Task: estimate the r²SCAN result for Ba4PtAs [I4/mcm].
Answer: electronic DOS at the Fermi energy 0.56 per eV per atom